Computed values

Crystal	Case	Theory	Remark	Result
non-crystalline Al2O3 with 7.2 surface OH groups per square nanometer	MoO2Cl2 adsorbed on a full inhibitor layer of butyltrihydroxysilane (bound by Si(nBu)(OH)3 + OH* → SiC4H11O3* + H2O; 3.6 per nm²), less one molecule per cell,, cell footprint 1.11 nm²	r²SCAN+rVV10	one patch of a glass that a learned potential made; the reference layer relaxed to a lower form; the slab has a lower form	shortest distance from the molecule's O to the surface's H 1.72 Å; shortest distance from the molecule's Mo to an inhibitor's O 2.29 Å; height of the precursor's Mo above the undisturbed layer's top heavy atom -3.0 Å; net Bader charge of the adsorbed molecule -0.09 e
(101) surface of α-cristobalite SiO2 with 4.9 single Si-OH groups per nm²	MoO2Cl2 adsorbed on a full inhibitor layer of (dimethylamino)trimethylsilane (bound by SiMe3(NMe2) + H* → SiC3H9* + C2H7N; 2.5 per nm²), cell footprint 1.63 nm²	r²SCAN+rVV10	-	shortest distance from the molecule's O to the surface's H 1.94 Å; height of the precursor's Mo above the undisturbed layer's top heavy atom 1.1 Å; net Bader charge of the adsorbed molecule -0.01 e
amorphous Si3N4 with 4.3 NH2 and 4.3 NH per nm²	tetrakis(tert-butoxo)hafnium adsorbed on a full inhibitor layer of butanal (bound by butanal → C4H8O*; 0.9 per nm²), 1.16 nm² cell	r²SCAN+rVV10	crowded by its periodic images; one patch of a glass that a learned potential made; the slab has a lower form	shortest distance from the molecule's O to the surface's H 2.12 Å; height of the precursor's Hf above the undisturbed layer's top heavy atom -1.2 Å; net Bader charge of the adsorbed molecule 0.00 e